Simulation summary

| crystal | space group | system | functional | result |
|---|---|---|---|---|
| Mn3P | I-4 | -1.6% [001] uniaxial strain | SevenNet-l3i5 (machine-learned potential) | strain energy per atom 1.018 meV atom⁻¹; uniaxial normal stress (compression negative) -1.784 GPa |
| Ga3Al3N5P | Pmm2 | -1.5% strain along the [010] axis, no transverse cell relaxation | r2SCAN | strain energy per atom 2.939 meV atom⁻¹; uniaxial normal stress (compression negative) -5.026 GPa |
| scheelite-type HfGeO4 | - | +4.5% shear, axes [110] and [001] | PBEsol | strain energy per atom 5.055 meV atom⁻¹; shear stress 3.419 GPa |
| Pt2Ni3Pb4 | P3m1 | -2.25% biaxial (0001) strain at constant perpendicular cell length | SevenNet-0 (machine-learned potential) | strain energy per atom 14.63 meV atom⁻¹; average in-plane stress (σxx + σyy)/2 (tensile > 0) -5.604 GPa |
| L12 VPd3 | - | +1.5% [001] uniaxial strain | MEAM (force field) | strain energy per atom 1.102 meV atom⁻¹; uniaxial normal stress (compression negative) 1.657 GPa |
| YScInN3 | Imm2 | +0.75% [001] uniaxial strain | MS2 | strain energy per atom 0.563 meV atom⁻¹; uniaxial normal stress (compression negative) 2.240 GPa |
| C9H5N | P-1 | +0.75% (001) biaxial strain | r2SCAN+D3(BJ) | strain energy per atom 0.075 meV atom⁻¹; average in-plane stress (σxx + σyy)/2 (tensile > 0) 0.140 GPa |
| PtS | P42/mmc | +0.75% (001) biaxial strain | rSCAN | strain energy per atom 1.021 meV atom⁻¹; average in-plane stress (σxx + σyy)/2 (tensile > 0) 1.273 GPa |